{"formula": "BaFeLuO₆Sr", "sg": "F4̄3m", "xc": "PBEsol", "volume [Å³ per atom]": 13}
{"formula": "LaZn2In", "sg": "Cmcm", "xc": "r²SCAN", "volume [Å³ per atom]": 22}
{"formula": "C28H32ZnO9", "sg": "C2", "xc": "rVV10", "remark": "doubtful: the cell isn't fully relaxed", "computed smallest direct gap [eV]": 2.702}
{"formula": "sulfur(IV) oxide", "sg": "Aea2", "case": "at 2 GPa", "xc": "TM", "mean electron effective mass [electron masses]": 2.22}
{"formula": "YTaN2O", "sg": "P4mm", "case": "at 2.5 GPa", "xc": "PBEsol", "mean electron effective mass [electron masses]": 0.21}
{"formula": "PtSe₆SnZr", "sg": "P3m1", "case": "+2% (0001) biaxial strain", "xc": "HSE06+D3", "computed smallest direct gap [eV]": 1.310, "energy relative to the unstrained cell [meV/atom]": 9.377, "mean in-plane stress, positive in tension [GPa]": 2.877}
{"formula": "A15 GeV₃", "sg": "Pm3̄n", "case": "uniaxial [110] strain of +3%, laterally clamped", "xc": "r²SCAN", "computed band gap [eV]": 0.0, "measured": "unstrained GeV3 (A15, Pm-3n): band gap = 0 eV (a metal, no gap)"}
{"formula": "GaAl4BP6", "sg": "Cm", "xc": "optB88-vdW", "computed smallest direct gap [eV]": 1.192}
{"formula": "SnGe3C", "sg": "Imm2", "xc": "PBEsol", "volume [Å³ per atom]": 18}
{"formula": "SbSc₄Te₃", "sg": "Pmm2", "xc": "HISS", "volume [Å³ per atom]": 26}
{"formula": "Se₅V", "sg": "Cmcm", "case": "alternating spin-up and spin-down (001) planes", "xc": "rev-vdW-DF2", "remark": "doubtful", "density of states within about 0.4 eV of the Fermi level [states/eV per atom]": 0.311}
{"formula": "Ag₃Mg₄Ru", "sg": "P4/mmm", "xc": "revTPSS", "volume [Å³ per atom]": 17}
{"formula": "AlCu₂Zr₅", "sg": "I4/mmm", "xc": "PET-OMat-S (machine-learned potential)", "shear modulus (Hill average) [GPa]": 39.20, "Young's modulus (Hill average) [GPa]": 104.1, "elastic constant C11 [GPa]": 140.0, "elastic constant C12 [GPa]": 72.27, "elastic constant C13 [GPa]": 88.30, "elastic constant C33 [GPa]": 129.6}
{"formula": "BiCsH", "sg": "C2/m", "xc": "SCAN", "remark": "doubtful: it includes the strain energy of another functional's geometry", "formation energy [eV per atom]": -0.2}
{"formula": "PbPd", "sg": "Cmcm", "xc": "LAK", "density of states within about 0.2 eV of the Fermi level [states/eV per atom]": 0.603, "mean Fermi velocity [10⁵ m/s]": 7.331}
{"formula": "BaO₆RhS", "sg": "P312", "case": "applied [0001]–[112̄0] shear of +1.5%", "xc": "HSE06", "largest spin moment on one atom [μB]": 0.643}